First-principles data

gaseous AlH2(N(CH3)2), at 10 Pa with 100 Pa N2 as the bath gas
functional: unimolecular rate theory on r²SCAN-D4//PBE0-D3(BJ)
remark: the same calculation in ωB97M-V missed its lab check on main-group rates
log10 of the total one-step unimolecular decomposition rate in s⁻¹ (100 °C): -9.8
log10 of the total one-step unimolecular decomposition rate in s⁻¹ (200 °C): -4.1
log10 of the total one-step unimolecular decomposition rate in s⁻¹ (300 °C): -0.7
log10 of the total one-step unimolecular decomposition rate in s⁻¹ (400 °C): 1.5
temperature at which the total one-step unimolecular decomposition rate reaches 0.01 s⁻¹: 255 °C

gaseous AlHBr2, at 10 Pa with 100 Pa N2 as the bath gas
functional: unimolecular rate theory on PBE0-D3(BJ)
remark: the same calculation in ωB97M-V missed its lab check on main-group rates
log10 of the total one-step unimolecular decomposition rate in s⁻¹ (100 °C): -22.7
log10 of the total one-step unimolecular decomposition rate in s⁻¹ (200 °C): -15.5
log10 of the total one-step unimolecular decomposition rate in s⁻¹ (300 °C): -10.9
log10 of the total one-step unimolecular decomposition rate in s⁻¹ (400 °C): -7.7
temperature at which the total one-step unimolecular decomposition rate reaches 0.01 s⁻¹: 715 °C

gaseous Al(CH3CH(CH3)O)I2, 10 Pa in 100 Pa of N2
functional: unimolecular rate theory on ωB97M-V//PBE0-D3(BJ)
remark: this method missed its lab check on main-group rates
log10 of the total one-step unimolecular decomposition rate in s⁻¹ (100 °C): -6.1
log10 of the total one-step unimolecular decomposition rate in s⁻¹ (200 °C): -0.9
log10 of the total one-step unimolecular decomposition rate in s⁻¹ (300 °C): 1.8
log10 of the total one-step unimolecular decomposition rate in s⁻¹ (400 °C): 3.4
temperature at which the total one-step unimolecular decomposition rate reaches 0.01 s⁻¹: 175 °C

gaseous SiCl3OC(CH3)(CHC(CH3)(O)), 10 Pa in 100 Pa of N2
functional: unimolecular rate theory on CCSD(T)//PBE0-D3(BJ)
remark: the same calculation in ωB97M-V missed its lab check on main-group rates; faster routes may be missing
log10 of the total one-step unimolecular decomposition rate in s⁻¹ (100 °C): -28.0
log10 of the total one-step unimolecular decomposition rate in s⁻¹ (200 °C): -18.8
log10 of the total one-step unimolecular decomposition rate in s⁻¹ (300 °C): -12.8
log10 of the total one-step unimolecular decomposition rate in s⁻¹ (400 °C): -8.3
temperature at which the total one-step unimolecular decomposition rate reaches 0.01 s⁻¹: 600 °C

gaseous Al(N(CH3)2)2F, at 10 Pa with 100 Pa N2 as the bath gas
functional: unimolecular rate theory on CCSD(T)//PBE0-D3(BJ)
remark: the same calculation in ωB97M-V missed its lab check on main-group rates
log10 of the total one-step unimolecular decomposition rate in s⁻¹ (100 °C): -11.6
log10 of the total one-step unimolecular decomposition rate in s⁻¹ (200 °C): -6.3
log10 of the total one-step unimolecular decomposition rate in s⁻¹ (300 °C): -2.8
log10 of the total one-step unimolecular decomposition rate in s⁻¹ (400 °C): -0.3
temperature at which the total one-step unimolecular decomposition rate reaches 0.01 s⁻¹: 330 °C

gaseous Al(CH3O)I2, at 10 Pa with 100 Pa N2 as the bath gas
functional: unimolecular rate theory on r²SCAN-D4//PBE0-D3(BJ)
remark: the same calculation in ωB97M-V missed its lab check on main-group rates
log10 of the total one-step unimolecular decomposition rate in s⁻¹ (100 °C): -13.7
log10 of the total one-step unimolecular decomposition rate in s⁻¹ (200 °C): -7.4
log10 of the total one-step unimolecular decomposition rate in s⁻¹ (300 °C): -3.7
log10 of the total one-step unimolecular decomposition rate in s⁻¹ (400 °C): -1.2
temperature at which the total one-step unimolecular decomposition rate reaches 0.01 s⁻¹: 365 °C

gaseous SiCl3N(C(CH3)(NCH(CH3)2))(CH(CH3)2), at 10 Pa with 100 Pa N2 as the bath gas
functional: unimolecular rate theory on r²SCAN-D4//PBE0-D3(BJ)
remark: the same calculation in ωB97M-V missed its lab check on main-group rates; faster routes may be missing
log10 of the total one-step unimolecular decomposition rate in s⁻¹ (100 °C): -14.9
log10 of the total one-step unimolecular decomposition rate in s⁻¹ (200 °C): -8.9
log10 of the total one-step unimolecular decomposition rate in s⁻¹ (300 °C): -4.8
log10 of the total one-step unimolecular decomposition rate in s⁻¹ (400 °C): -1.3
temperature at which the total one-step unimolecular decomposition rate reaches 0.01 s⁻¹: 375 °C